First-principles data

## YAu4Ga in P2/m
r²SCAN results
yttrium 4d occupation number per atom: 2.2
EF-referenced center of mass of the occupied Y 4d partial DOS: -3.21 eV
gold 5d occupation number per atom: 9.6
EF-referenced center of mass of the occupied Au 5d partial DOS: -4.86 eV
gallium 4s occupation number per atom: 1.5
EF-referenced center of mass of the occupied Ga 4s partial DOS: -6.21 eV

## Co2CaGeN in Cmcm
r²SCAN results
cobalt 3d occupation number per atom: 7.8
EF-referenced center of mass of the occupied Co 3d partial DOS: -2.34 eV
germanium 4s occupation number per atom: 1.5
EF-referenced center of mass of the occupied Ge 4s partial DOS: -9.49 eV
germanium 4p occupation number per atom: 3.3
EF-referenced center of mass of the occupied Ge 4p partial DOS: -3.54 eV

## Au2Ag3Sr3 in Cmcm
r²SCAN results
silver 4d occupation number per atom: 9.9
EF-referenced center of mass of the occupied Ag 4d partial DOS: -4.96 eV
gold 5d occupation number per atom: 9.9
EF-referenced center of mass of the occupied Au 5d partial DOS: -4.56 eV

## Pr5Si3 in I4/mcm
r²SCAN results
praseodymium 5d occupation number per atom: 2.2
EF-referenced center of mass of the occupied Pr 5d partial DOS: -1.57 eV
silicon 3p occupation number per atom: 3.0
EF-referenced center of mass of the occupied Si 3p partial DOS: -2.09 eV

## La2Mg3In4 in Cmce
r²SCAN results
lanthanum 5d occupation number per atom: 2.3
EF-referenced center of mass of the occupied La 5d partial DOS: -1.52 eV
lanthanum 4f occupation number per atom: 0.1
EF-referenced center of mass of the occupied La 4f partial DOS: -1.09 eV
indium 5s occupation number per atom: 1.3
EF-referenced center of mass of the occupied In 5s partial DOS: -5.41 eV

## C15H9ClO2 in P-1
r2SCAN+rVV10 results
carbon 2p occupation number per atom: 2.7
barycentre of the filled part of the C 2p band referenced to the valence band edge Ev: -5.16 eV
hydrogen 1s occupation number per atom: 0.7
barycentre of the filled part of the H 1s band referenced to the valence band edge Ev: -6.15 eV
oxygen 2p occupation number per atom: 4.2
barycentre of the filled part of the O 2p band referenced to the valence band edge Ev: -4.35 eV

## Zn3Pt2Sc in P6/mmm
r²SCAN results
scandium 3d occupation number per atom: 1.9
EF-referenced center of mass of the occupied Sc 3d partial DOS: -2.04 eV
platinum 5d occupation number per atom: 9.2
EF-referenced center of mass of the occupied Pt 5d partial DOS: -3.50 eV
zinc 3d occupation number per atom: 10
EF-referenced center of mass of the occupied Zn 3d partial DOS: -7.60 eV

## ScCu3Te4 in P-43m
r2SCAN+rVV10 results
copper 3d occupation number per atom: 9.7
EF-referenced center of mass of the occupied Cu 3d partial DOS: -2.53 eV
scandium 3d occupation number per atom: 1.9
EF-referenced center of mass of the occupied Sc 3d partial DOS: -1.94 eV
tellurium 5s occupation number per atom: 1.8
EF-referenced center of mass of the occupied Te 5s partial DOS: -10.95 eV

## InNi2Sc in P6_3/mmc
r²SCAN results
indium 5p occupation number per atom: 2.7
EF-referenced center of mass of the occupied In 5p partial DOS: -2.89 eV

## ZnRh2La2 in Immm
r²SCAN results
zinc 3d occupation number per atom: 9.9
EF-referenced center of mass of the occupied Zn 3d partial DOS: -7.26 eV

## TlZnDy in P6_3/mmc
r²SCAN results
thallium 6p occupation number per atom: 2.9
EF-referenced center of mass of the occupied Tl 6p partial DOS: -2.26 eV

## C11H9F3N2O3 in P-1
r2SCAN+rVV10 results
carbon 2p occupation number per atom: 2.6
barycentre of the filled part of the C 2p band referenced to the valence band edge Ev: -4.77 eV
hydrogen 1s occupation number per atom: 0.7
barycentre of the filled part of the H 1s band referenced to the valence band edge Ev: -5.04 eV
oxygen 2p occupation number per atom: 4.4
barycentre of the filled part of the O 2p band referenced to the valence band edge Ev: -3.58 eV

## Ga3CoSc3Si2 in P-62m
r²SCAN results
gallium 4p occupation number per atom: 2.4
EF-referenced center of mass of the occupied Ga 4p partial DOS: -4.06 eV
silicon 3p occupation number per atom: 3.1
EF-referenced center of mass of the occupied Si 3p partial DOS: -3.47 eV

## CaLaON in Pbcm
r²SCAN results
lanthanum 5d occupation number per atom: 1.6
barycentre of the filled part of the La 5d band referenced to the valence band edge Ev: -2.14 eV
lanthanum 4f occupation number per atom: 0.2
barycentre of the filled part of the La 4f band referenced to the valence band edge Ev: -1.57 eV
oxygen 2p occupation number per atom: 5.2
barycentre of the filled part of the O 2p band referenced to the valence band edge Ev: -3.30 eV

## BaZnSn2F8 in P-1
r2SCAN+rVV10 results
tin 5p occupation number per atom: 0.9
barycentre of the filled part of the Sn 5p band referenced to the valence band edge Ev: -4.02 eV
fluorine 2p occupation number per atom: 5.7
barycentre of the filled part of the F 2p band referenced to the valence band edge Ev: -4.09 eV

## Ba2NiB2O6 in R-3m
r2SCAN+U results
oxygen 2p occupation number per atom: 5.1
barycentre of the filled part of the O 2p band referenced to the valence band edge Ev: -2.52 eV

## Cr3Zr2Si in Cmcm
r²SCAN results
zirconium 4d occupation number per atom: 3.1
EF-referenced center of mass of the occupied Zr 4d partial DOS: -1.81 eV
chromium 3d occupation number per atom: 5.0
EF-referenced center of mass of the occupied Cr 3d partial DOS: -2.01 eV
silicon 3p occupation number per atom: 3.2
EF-referenced center of mass of the occupied Si 3p partial DOS: -3.37 eV

## NiNb3(PO4)6 in P1
r2SCAN+U results
nickel 3d occupation number per atom: 8.0
barycentre of the filled part of the Ni 3d band referenced to the valence band edge Ev: -3.08 eV
niobium 4d occupation number per atom: 2.5
barycentre of the filled part of the Nb 4d band referenced to the valence band edge Ev: -4.98 eV
phosphorus 3p occupation number per atom: 1.0
barycentre of the filled part of the P 3p band referenced to the valence band edge Ev: -5.46 eV

## Zn9Sc2Ca in R-3m
r²SCAN results
scandium 3d occupation number per atom: 2.2
EF-referenced center of mass of the occupied Sc 3d partial DOS: -1.48 eV
zinc 3d occupation number per atom: 10
EF-referenced center of mass of the occupied Zn 3d partial DOS: -7.54 eV

## NpRb2CsF8 in I-4m2
r2SCAN+U results
cesium 5p occupation number per atom: 5.9
barycentre of the filled part of the Cs 5p band referenced to the valence band edge Ev: -5.11 eV
rubidium 4p occupation number per atom: 6.0
barycentre of the filled part of the Rb 4p band referenced to the valence band edge Ev: -7.82 eV
neptunium 6d occupation number per atom: 1.2
barycentre of the filled part of the Np 6d band referenced to the valence band edge Ev: -3.44 eV

## SnAg2BaSe4 in Ama2
r2SCAN+rVV10 results
silver 4d occupation number per atom: 9.8
barycentre of the filled part of the Ag 4d band referenced to the valence band edge Ev: -3.55 eV
barium 5p occupation number per atom: 6.0
barycentre of the filled part of the Ba 5p band referenced to the valence band edge Ev: -12.97 eV
tin 5s occupation number per atom: 1.3
barycentre of the filled part of the Sn 5s band referenced to the valence band edge Ev: -8.28 eV

## Ag6ZnSb in P4/mmm
r²SCAN results
antimony 5p occupation number per atom: 3.9
EF-referenced center of mass of the occupied Sb 5p partial DOS: -3.58 eV

## CaNiCrO(PO4)2 in Pnma
r2SCAN+U results
nickel 3d occupation number per atom: 8.2
barycentre of the filled part of the Ni 3d band referenced to the valence band edge Ev: -2.54 eV
chromium 3d occupation number per atom: 4.0
barycentre of the filled part of the Cr 3d band referenced to the valence band edge Ev: -3.17 eV
phosphorus 3p occupation number per atom: 1.0
barycentre of the filled part of the P 3p band referenced to the valence band edge Ev: -5.83 eV

## ZnSrSi2 in Cmcm
r²SCAN results
zinc 3d occupation number per atom: 9.9
EF-referenced center of mass of the occupied Zn 3d partial DOS: -8.00 eV
silicon 3p occupation number per atom: 3.5
EF-referenced center of mass of the occupied Si 3p partial DOS: -3.20 eV